Simulation summary

monolayer H-WTe2 on a monolayer of polar CuInP2S6, √3×√3 on 1×1 cells, rotated by 30°, the polar layer strained to fit, the polar layer's dipole towards H-WTe2, which lies on its side with the Cu by optB86b-vdW (remark: not checked against measurements) → valence band offset (H-WTe2's edge minus the polar layer's) 1.030 eV, valence band edge of H-WTe2 relative to the vacuum below the polar layer -5.441 eV, conduction band offset (H-WTe2's edge minus the polar layer's) 0.369 eV, conduction band edge of H-WTe2 relative to the vacuum below the polar layer -4.295 eV